We ran r²SCAN+rVV10 on tris(acetylacetonato)rhodium adsorbed on clean Ru(0001) (1.57 nm² surface unit cell) (remark: crowded by its periodic images; the adsorbed molecule has a nearly broken bond) and found that its Δμ_z of the cell on adsorption, with z along the outward normal and positive meaning positive end outward is 1.41 e Å, its ΔΦ is -1.66 eV, its ZPE correction to E_ads is -0.21 eV and its adsorption entropy from harmonic vibrational frequencies at 250 °C and 1 bar is -282 J/(mol K).

We ran r²SCAN+rVV10 on tetrakis(dimethylamido)hafnium adsorbed on bare β-Mo2N(001) (1.44 nm² surface unit cell) (remark: r2SCAN+rVV10's magnetism here may be an artefact; the slab has a lower form) and found that its Δμ_z of the cell on adsorption, with z along the outward normal and positive meaning positive end outward is 0.69 e Å, its ΔΦ is -0.87 eV, its ZPE correction to E_ads is 0.09 eV and its adsorption entropy from harmonic vibrational frequencies at 250 °C and 1 bar is -302 J/(mol K).

We ran r²SCAN+rVV10 on dimethylbis(methylcyclopentadienyl)hafnium adsorbed on TiN(111) terminated by a full O overlayer where the next N plane would sit, with one H per three O (1.62 nm² surface unit cell) and found that its Δμ_z of the cell on adsorption, with z along the outward normal and positive meaning positive end outward is 0.48 e Å, its ΔΦ is -0.54 eV, its ZPE correction to E_ads is 0.04 eV and its adsorption entropy from harmonic vibrational frequencies at 250 °C and 1 bar is -184 J/(mol K).

We ran r²SCAN+rVV10 on H2 adsorbed on a full inhibitor layer of isopropanol (bound by iPrOH → C3H7O* + ½ H2; 3.4 per nm²) on clean Cu(111) (1.48 nm² surface unit cell) and found that its Δμ_z of the cell on adsorption, with z along the outward normal and positive meaning positive end outward is 0.00 e Å, its ΔΦ is 0.00 eV, its ZPE correction to E_ads is 0.07 eV and its adsorption entropy from harmonic vibrational frequencies at 250 °C and 1 bar is -84 J/(mol K).

When H2 adsorbed on amorphous TiO2 with 4.1 OH per nm², carrying the product of O-H* + Mo(PhEt)2 → O-Mo(PhEt)(PhEt·H)* (1.46 nm² cell) is calculated with r²SCAN+rVV10 (remark: one patch of a glass that a learned potential made; the precursor's own reaction is doubtful), the Δμ_z of the cell on adsorption, with z along the outward normal and positive meaning positive end outward is -0.01 e Å, the ZPE correction to E_ads is 0.04 eV and the adsorption entropy from harmonic vibrational frequencies at 250 °C and 1 bar is -62 J/(mol K).

We ran r²SCAN+rVV10 on methoxo(methyl)bis(methylcyclopentadienyl)hafnium adsorbed on Si(100)-(2×1) with Cl-Si-Si-Cl surface dimers (one Cl per dimer atom) (1.18 nm² surface unit cell) and found that its Δμ_z of the cell on adsorption, with z along the outward normal and positive meaning positive end outward is 0.21 e Å, its ZPE correction to E_ads is 0.02 eV and its adsorption entropy from harmonic vibrational frequencies at 250 °C and 1 bar is -203 J/(mol K).

When H2O adsorbed on a full inhibitor layer of butylphosphonic acid (bound by BuPO3H2 → PC4H10O3* + ½ H2; 5.4 per nm²) on clean Co(0001) (1.47 nm² surface unit cell) is calculated with r²SCAN+rVV10, the Δμ_z of the cell on adsorption, with z along the outward normal and positive meaning positive end outward is 0.14 e Å, the ΔΦ is -0.17 eV, the ZPE correction to E_ads is 0.12 eV and the adsorption entropy from harmonic vibrational frequencies at 250 °C and 1 bar is -167 J/(mol K).

When tricarbonyl(2,3-dimethylbutadiene)ruthenium adsorbed on uncovered WC(0001) terminated by W (0.88 nm² surface unit cell) is calculated with r²SCAN+rVV10, the Δμ_z of the cell on adsorption, with z along the outward normal and positive meaning positive end outward is 0.62 e Å, the ΔΦ is -1.29 eV, the ZPE correction to E_ads is -0.03 eV and the adsorption entropy from harmonic vibrational frequencies at 250 °C and 1 bar is -264 J/(mol K).

When bis(ethylcyclopentadienyl)ruthenium adsorbed on Ge(100)-(2×1), with one H on each dimer atom (1.28 nm² cell) is calculated with r²SCAN+rVV10, the Δμ_z of the cell on adsorption, with z along the outward normal and positive meaning positive end outward is 0.14 e Å, the ZPE correction to E_ads is 0.00 eV and the adsorption entropy from harmonic vibrational frequencies at 250 °C and 1 bar is -180 J/(mol K).

We ran r²SCAN+rVV10 on H2 adsorbed on a full inhibitor layer of (dimethylamino)dimethyl(octyl)silane (bound by SiMe2(nOct)(NMe2) + H* → SiC10H23* + C2H7N; 2.8 per nm²) on amorphous SiO₂ with 4.1 OH/nm² (1.45 nm² surface unit cell) (remark: one patch of a glass that a learned potential made; the reference surface relaxed to a lower form; the slab has a lower form) and found that its Δμ_z of the cell on adsorption, with z along the outward normal and positive meaning positive end outward is -0.05 e Å, its ZPE correction to E_ads is 0.07 eV and its adsorption entropy from harmonic vibrational frequencies at 250 °C and 1 bar is -87 J/(mol K).

We ran r²SCAN+rVV10 on H2 adsorbed on amorphous HfO₂ (6.7 OH nm⁻²) with co-adsorbed WCl₄ and Cl from WCl₅ dissociation (1.19 nm² surface unit cell) (remark: one patch of a glass that a learned potential made) and found that its Δμ_z of the cell on adsorption, with z along the outward normal and positive meaning positive end outward is 0.03 e Å, its ZPE correction to E_ads is 0.06 eV and its adsorption entropy from harmonic vibrational frequencies at 250 °C and 1 bar is -78 J/(mol K).

We ran r²SCAN+rVV10 on H2 adsorbed on amorphous WO3 with 4.1 OH per nm² (a model of tungsten's native oxide), carrying the product of MoO2(acac)2 → MoO2(acac)* + acac* (1.46 nm² cell) (remark: one patch of a glass that a learned potential made; the precursor's own reaction is doubtful) and found that its Δμ_z of the cell on adsorption, with z along the outward normal and positive meaning positive end outward is -0.02 e Å, its ZPE correction to E_ads is 0.05 eV and its adsorption entropy from harmonic vibrational frequencies at 250 °C and 1 bar is -70 J/(mol K).